SrScB12 in P4/mmm, tetragonal by r²SCAN => quadrupole coupling size (Sc) 0.361 MHz, highest NQR line (Sc) 0.077 MHz
Cs4(HSeO4)2(H3AsO4)(SeO4) in P21, monoclinic by r²SCAN => electrons per atom (filled shells, Cs 5p) 6.0, band centre from the valence band top (filled shells, Cs 5p) -5.48 eV, electrons per atom (filled shells, H 1s) 0.4, band centre from the valence band top (filled shells, H 1s) -6.97 eV, electrons per atom (filled shells, As 4s) 0.6, band centre from the valence band top (filled shells, As 4s) -9.36 eV
Ba3CaRe2N6 in P-3m1, trigonal by r²SCAN => mean electron effective mass 1.30 m_e
AgIn4Ga in I4/mcm, tetragonal by r²SCAN => shear modulus 4.2 GPa, Young's modulus 12.4 GPa, Poisson ratio 0.46, density 7.50 g/cm³, hydrostatic bulk modulus 49.7 GPa, universal anisotropy index 14